Simulation summary

Calculations on the gas-phase reaction AlCl2(NMe2) → AlHCl2 + MeN=CH2 with ωB97M-V//PBE0-D3(BJ) (remark: not checked against measurements) yield a ΔH_298K for the reaction of 183.6 kJ/mol, a ΔG_r at 298 K and 1 bar of 133 kJ/mol, a ΔG_r at 500 K and 1 bar of 97 kJ/mol and a ΔG_r at 700 K and 1 bar of 62 kJ/mol.
Calculations on a neutral N atom on C's site in H-covered diamond(001)-2×1 (surface supercell of 1.01 nm²) with r²SCAN+rVV10 (remark: a carrier lies partly on the slab's underside; its electronic state is in doubt) yield a Bader charge of the N atom (in the top atomic layer) of -0.92 e and a Bader charge of the N atom (in the fourth atomic layer (under a dimer row)) of -0.95 e.